Calculated properties

Within HSE06, a sheet of titanium diselenide (TiSe₂) (constrained to the SnSe₂ lattice) is found to have a calculated band gap of 1.07 eV. Within HSE06@PBE, ordered Ge₀.₅Si₀.₅O₂ (Cmmm) (+0.8% equibiaxial strain in (001)) is found to have a calculated band gap of 4.53 eV. Within GW (G₀W₀@PBEsol), AlInN2 (R-3m) (+2.25% uniaxial strain along [0001]) is found to have a calculated band gap of 2.87 eV. Experimentally, Al0.5In0.5N (alloy, wurtzite, P63mc) has an optical gap of 2.56 eV (film, sputtered on sapphire, degenerate n-type 10^20-10^21 cm-3, Burstein-Moss shifted). Within PBE+D3(BJ), BiSbSe₃ (Pnma) (uniaxial [010] strain of -2%) is found to have a calculated band gap of 0.73 eV. ordered Al₀.₇₅In₀.₂₅P (P4̄3m) (+1% equibiaxial strain in (001)) was studied in HSE06@PBE, where its calculated band gap equals 2.30 eV. Al5PAs4 (Cm) (on the lattice of Ga5PAs4) was studied in r2SCAN+D3(BJ), where its calculated band gap equals 1.71 eV. TiPt₆Si₂ (P6̄) (under 9 GPa) was studied in PBEsol, where its calculated band gap equals 0.00 eV. Within PBE, GeTaCSn (Pmm2) (at 20 GPa) is found to have a calculated band gap of 0.00 eV. AlBNAs (P6̄m2) (uniaxial [112̄0] strain of -2%) was studied in PBEsol+D3, where its calculated band gap equals 0.00 eV. WMoO6 (P4/mmm) was studied in PBE, where its calculated band gap equals 0.24 eV. Within r²SCAN, BiTl (Pm3̄m) (under 0.5 GPa) is found to have a calculated band gap of 0.00 eV. Within HSE06@PBE, Al₂InP₃ (P3m1) (+2% strain along [11̄00], no Poisson relaxation) is found to have a calculated band gap of 1.99 eV.